At the r2SCAN meta-GGA level, Na2BaPtH8 (P-3m1, #164) shows a nearest-neighbour bond length d(Pt–H) of 1.64 Å, a nearest-neighbour bond length d(Na–H) of 2.17 Å and a nearest-neighbour bond length d(Ba–H) of 2.90 Å.
According to r2SCAN meta-GGA, Ba5Pd2AlO11 (Pnma, #62) has a nearest-neighbour bond length d(Al–O) of 1.73 Å, a nearest-neighbour bond length d(Pd–O) of 1.93 Å and a nearest-neighbour bond length d(Ba–O) of 2.52 Å.
At the r2SCAN meta-GGA level, RhPt9Cu2 (P4/mmm) shows a Pt–Pt nearest-neighbor distance of 2.72 Å, a nearest-neighbour bond length d(Pt–Cu) of 2.73 Å and a nearest-neighbour bond length d(Rh–Pt) of 2.74 Å.
At the r2SCAN meta-GGA level, La2Ni3PdGe4 (P-4m2, #115) shows a nearest-neighbour bond length d(Ni–Ge) of 2.42 Å, a nearest-neighbour bond length d(Pd–Ge) of 2.50 Å and a nearest-neighbour bond length d(La–Ge) of 3.20 Å.
At the r2SCAN meta-GGA level, UGeS (P4/nmm, #129) shows a Ge–Ge nearest-neighbor distance of 2.72 Å and a nearest-neighbour bond length d(U–S) of 2.81 Å.
According to r2SCAN meta-GGA, FeNi7 (Fm-3m) has a nearest-neighbour bond length d(Fe–Ni) of 2.47 Å and a Ni–Ni nearest-neighbor distance of 2.47 Å.
According to r2SCAN meta-GGA, Ra3Pa2O7 (I4/mmm, #139) has a nearest-neighbour bond length d(Pa–O) of 2.24 Å and a nearest-neighbour bond length d(Ra–O) of 2.65 Å.
According to r2SCAN meta-GGA, Nb14WSb (Cmmm, #65) has a Nb–Nb nearest-neighbor distance of 2.81 Å, a nearest-neighbour bond length d(Nb–W) of 2.82 Å and a nearest-neighbour bond length d(Nb–Sb) of 2.85 Å.